| Compound | Symmetry | Case | Theory | Remark | Change in unrelaxed cleavage energy per Nb atom with respect to the pristine crystal [eV] | Rigid-block cohesive strength estimated at the separation of maximum traction in r2SCAN [GPa] | Relative change in maximum cleavage stress with respect to the pristine crystal, estimated at the separation where the r²SCAN traction peaks [%] |
|---|---|---|---|---|---|---|---|
| Ir | Fm-3m | cleavage through a sheet of Nb on Ir sites in the (111) plane, 3.91 Nb per nm² or 1 per 4 primitive cells of the plane, neutral cell, cut between atomic planes 2.22 Å apart | r²SCAN+rVV10 on r²SCAN geometries | not checked against measurements | 0.34 | 45.3 | 0.4 |